r²SCAN+rVV10 predicts that MoSi2As4 (P63/mmc) has a bulk elastic modulus of 49 GPa.
r²SCAN+rVV10 gives SnTeS4 (P2/m, no. 10) a modulus of rigidity of 19 GPa and a modulus of elasticity in tension of 48 GPa.
r²SCAN+U+rVV10 predicts that MoSeF9 (P63) (remark: the magnetic order is undecided) has a site magnetic moment (max.) of 0.51 μ_B, a magnetization of 0.07 T and an energy of the lowest non-ferromagnetic order relative to the ferromagnetic state of 0.0 meV per magnetic atom.
r2SCAN gives Ta4CoN2 (0 0 1) (Cmcm, no. 63) an E_surf of 2.50 J/m².
r2SCAN gives Sn3BN5 (P2/m, no. 10) an average volume per atom of 11.5 A^3/atom.
r2SCAN predicts that infinite-layer CaCuO2 has a transport spin polarization for the optimal current direction of 0.00 %, a max. AM spin splitting of 0.00 eV and an average AM spin splitting of 0.000 eV.
r2SCAN predicts that NiGe3 (C2/m, no. 12) has a ΔEf of -0.06 eV/atom.
r2SCAN predicts that CrPd5Ag4 (R-3m, no. 166) has a bulk elastic modulus of 141 GPa.
r2SCAN gives GaHfN (R-3m) a ΔEf of -1.10 eV/atom.
HSE06 gives Cs2BaBr4 (I-42d, no. 122) a calculated min. direct gap of 5.39 eV.
r2SCAN predicts that ScZn2 (10-10) (P63/mmc, no. 194) has an E_surf of 1.37 J/m².
r2SCAN predicts that epsilon-TiO (10-11) has an E_surf of 1.73 J/m².
r2SCAN predicts that Hf2VRu3 (P-3m1, no. 164) has an average volume per atom of 15.8 A^3/atom.
r²SCAN+rVV10 gives TaVSbTe6 (P3, no. 143) an average volume per atom of 29.4 A^3/atom.
r2SCAN gives VMn3Al2C2 (P63/mmc, no. 194) a mass per unit volume of 5.29 g/cm^3, an E_compound − E_competing phases of 69 meV/atom, an atomization energy per atom of 4.86 eV/atom and a N(EF) of 0.34 per eV per atom.
r2SCAN predicts that V3Rh5 (Amm2, no. 38) has an average volume per atom of 13.5 A^3/atom.
r²SCAN+rVV10 predicts that Ca2SnS4 (I-4) has an E_compound − E_competing phases of 272 meV/atom.
r2SCAN gives Ca2La2O5 (P-1, no. 2) a mass per unit volume of 5.15 g/cm^3, an E_compound − E_competing phases of 53 meV/atom and an atomization energy per atom of 6.34 eV/atom.
r2SCAN gives Fe2Al2Si3 (P63/mmc, no. 194) (remark: the magnetic order is undecided) a magnetic moment of 0.03 μB/atom.
r2SCAN predicts that the (110) surface of Cs3SI (P4/nmm) (remark: perhaps lowered by a distortion) has an E_surf of 0.10 J/m².
r²SCAN+rVV10 predicts that Co2ZrSe3 (P21/m) (remark: the magnetic order is undecided) has a magnetic moment of 0.57 μB/atom.
r²SCAN+rVV10 predicts that Nb2Te3 (C2/m, no. 12) has a ΔEf of -0.54 eV/atom.
r²SCAN+rVV10 predicts that Al5BiP4 (Pmm2, no. 25) has a mass per unit volume of 3.62 g/cm^3, an E_compound − E_competing phases of 50 meV/atom, an atomization energy per atom of 4.08 eV/atom and a N(EF) of 0.11 per eV per atom.
r2SCAN gives MgMoCo (P63/mmc) a site magnetic moment (max.) of 1.45 μ_B, a magnetization of 0.00 T, a Fermi-level spin polarization magnitude of 0.00 % and an energy of the lowest non-ferromagnetic order relative to the ferromagnetic state of -180 meV per magnetic atom.
r2SCAN predicts that CoPd4Cu3 (Im-3m) has an average volume per atom of 13.3 A^3/atom.
r²SCANh predicts that Ba3Sm4O9 (R3, no. 146) (remark: 4f levels left out) has a calculated min. direct gap of 4.80 eV.
r²SCAN+U predicts that Cu8Al4CrGeO14 (Cm) has a modulus of rigidity of 62 GPa and a modulus of elasticity in tension of 166 GPa.
When NiFeInO4 (spinel, Fd-3m) is measured, the saturation moment per atom is 0.357 μB. r²SCAN+U predicts that NiFeInO4 (P21/m, no. 11) has a site magnetic moment (max.) of 3.78 μ_B, a magnetization of 0.00 T and an energy of the lowest non-ferromagnetic order relative to the ferromagnetic state of -90 meV per magnetic atom.
r²SCAN+D4 gives Sb4As2Te3 (0001) (R-3m, no. 166) an IP of 4.44 eV.
r2SCAN predicts that Sc2B3N5 (P21) has an average volume per atom of 9.7 A^3/atom.
r2SCAN predicts that Ti4Mn2Al (R-3m, no. 166) has a mass per unit volume of 4.84 g/cm^3, an E_compound − E_competing phases of 75 meV/atom, an atomization energy per atom of 4.28 eV/atom and a N(EF) of 0.85 per eV per atom.
r²SCAN+rVV10 predicts that MgCdAs8 (1 -1 0) (P-1, no. 2) has an E_surf of 0.70 J/m².